## Be<sub>2</sub>Si<sub>2</sub>PSb<sub>3</sub> (C2)
PBEsol0+SOC results
calculated direct band gap: 1.687 eV

## K<sub>2</sub>PbZnF<sub>6</sub> (Fm-3m)
DFT-HSE06 results
calculated direct band gap: 6.091 eV

## MgB<sub>2</sub>GeO<sub>6</sub> (R-3)
DFT-HSE06 results
calculated direct band gap: 6.752 eV

## BaTiNiAs<sub>2</sub> (I-4m2)
SCAN results
remark: doubtful: the gap is so narrow that the bands may be crossed or inverted
calculated direct band gap: 0.165 eV

## Rb3RhH6 (Fm-3m), -0.8% uniaxial strain along [110]
HISS+SOC results
calculated direct band gap: 5.171 eV

## wurtz-stannite Cu<sub>2</sub>ZnSiS<sub>4</sub>, under biaxial strain of -1.5% in the (001) plane
TM results
calculated direct band gap: 1.611 eV
experimental value: unstrained Cu2ZnSiS4 (wurtz-stannite, Pmn21): smallest direct gap 3.48 eV (single crystal, E parallel to c, extrapolated to 0 K, piezoreflectance)

## In<sub>2</sub>Al<sub>5</sub>As<sub>4</sub>P<sub>3</sub> (R3m)
DFT-HSE06 results
calculated direct band gap: 1.805 eV
directional harmonic mean hole mass ⟨1/m<sub>h</sub>*⟩⁻¹: 0.306 m_e

## HgZnSSe (Pmm2)
DFT-HSE06 results
calculated direct band gap: 1.058 eV

## ordered NaBr<sub>0.25</sub>Cl<sub>0.75</sub> (Amm2)
M05-2X results
calculated direct band gap: 8.100 eV

## In2Ga4PAs5 (Pmm2), -3.6% uniaxial strain along [001], other dimensions held
DFT (LDA) results
calculated direct band gap: 0.381 eV

## orthorhombic ZnAs, uniaxially strained by -0.8% along [010]
HSE12s results
calculated direct band gap: 1.531 eV

## CsKNa<sub>2</sub>Te<sub>2</sub> (P-3m1)
DD-RSH-CAM results
calculated direct band gap: 3.406 eV